{"compound": "CsDyMgSe3", "space_group": "Cmcm", "system": "(150) surface", "method": "r2SCAN+rVV10", "γ_surf [J m-2]": 0.46}
{"compound": "NbTeI", "space_group": "C2/m", "system": "(100) surface", "method": "r2SCAN+D4", "γ_surf [J m-2]": 0.12}
{"compound": "Ba2Pt3Ag8Cd6", "space_group": "R-3m", "system": "(01-12) surface", "method": "r²SCAN", "γ_surf [J m-2]": 0.84}
{"compound": "Zn2InTaN4", "space_group": "I-42m", "system": "(110) surface", "method": "r2SCAN+rVV10", "γ_surf [J m-2]": 2.09}
{"compound": "Ba11Ca6MgB12N24", "space_group": "Cm", "system": "(001) surface", "method": "r2SCAN+rVV10", "γ_surf [J m-2]": 0.94}
{"compound": "Ti6AlGe", "space_group": "P-6m2", "system": "(30-31) surface", "method": "r²SCAN", "γ_surf [J m-2]": 2.06}
{"compound": "Al3F11", "space_group": "P2_1/c", "system": "(001) surface", "method": "r²SCAN", "γ_surf [J m-2]": 0.84}
{"compound": "NbTe2I2", "space_group": "C2/m", "system": "(100) surface", "method": "r2SCAN+rVV10", "γ_surf [J m-2]": 0.22}
{"compound": "NiCu2Au5", "space_group": "P4/mmm", "system": "(111) surface, non-spin-polarized", "method": "r²SCAN", "γ_surf [J m-2]": 1.23}
{"compound": "SbTe2", "space_group": "R-3m", "system": "(0001) surface", "method": "r2SCAN+D4", "γ_surf [J m-2]": 0.16}
{"compound": "In3Te2", "space_group": "P-3m1", "system": "(0001) surface", "method": "r2SCAN+rVV10", "γ_surf [J m-2]": 0.17}
{"compound": "hafnium disulfide", "space_group": "P-3m1", "system": "(0001) surface", "method": "r²SCAN", "γ_surf [J m-2]": 0.03}
{"compound": "GaAl4Cr2V5O18", "space_group": "P-1", "system": "(001) surface", "method": "r²SCAN", "γ_surf [J m-2]": 1.41}
{"compound": "half-Heusler LiGaSn", "space_group": "F-43m", "system": "(331) surface", "method": "r²SCAN", "γ_surf [J m-2]": 0.82}
{"compound": "Na3AgMo2O8", "space_group": "R-3m", "system": "(11-23) surface", "method": "r²SCAN", "γ_surf [J m-2]": 0.58}
{"compound": "Ba2O(O2)", "space_group": "P4/nmm", "system": "(001) surface", "method": "r²SCAN", "γ_surf [J m-2]": 0.32}
{"compound": "TlBa2NbO6", "space_group": "R-3", "system": "(11-26) surface", "method": "r²SCAN", "remark": "may be polar", "γ_surf [J m-2]": 1.17}
{"compound": "ThCu4Au", "space_group": "F-43m", "system": "(211) surface", "method": "r²SCAN", "γ_surf [J m-2]": 1.63}
{"compound": "Al13AsP10Se3", "space_group": "P3", "system": "(11-20) surface", "method": "r2SCAN+rVV10", "γ_surf [J m-2]": 0.98}
{"compound": "Zr4W3Mo3Re2", "space_group": "C2/m", "system": "(111) surface", "method": "r²SCAN", "γ_surf [J m-2]": 3.16}
{"compound": "TiWCo6", "space_group": "Fm-3m", "system": "(331) surface", "method": "r²SCAN", "γ_surf [J m-2]": 2.86}
{"compound": "PmCd2F7", "space_group": "I4/m", "system": "(213) surface", "method": "r2SCAN+rVV10", "γ_surf [J m-2]": 0.63}
{"compound": "Be12GeSi8B3C9N3", "space_group": "P31m", "system": "(0001) surface", "method": "r²SCAN", "γ_surf [J m-2]": 1.45}
{"compound": "Hf2AlN MAX phase", "system": "(10-12) surface", "method": "r2SCAN+rVV10", "γ_surf [J m-2]": 2.23}
{"compound": "Sc4Zr2Cu8Be12Zn3", "space_group": "C2/m", "system": "(010) surface", "method": "r²SCAN", "γ_surf [J m-2]": 2.02}
{"compound": "Ca2ZrO3", "space_group": "P6_3/mmc", "system": "(10-11) surface", "method": "r²SCAN", "remark": "may be polar", "γ_surf [J m-2]": 1.23}
{"compound": "HfZr2P", "space_group": "P42/n", "system": "(211) surface", "method": "r²SCAN", "γ_surf [J m-2]": 1.90}
{"compound": "Ga4AsP3", "space_group": "P-43m", "system": "(100) surface", "method": "r²SCAN", "γ_surf [J m-2]": 1.16}
{"compound": "strontium metatantalate", "space_group": "P-31m", "system": "(0001) surface", "method": "r²SCAN", "γ_surf [J m-2]": 0.79}
{"compound": "ordered Mg0.25Zn0.75O", "space_group": "P-43m", "system": "(100) surface", "method": "r²SCAN", "γ_surf [J m-2]": 1.87}
{"compound": "hafnon (hafnium silicate)", "system": "(310) surface", "method": "r²SCAN", "γ_surf [J m-2]": 1.40}
{"compound": "Mo3N2", "space_group": "R-3m", "system": "(10-14) surface", "method": "r²SCAN", "γ_surf [J m-2]": 2.75}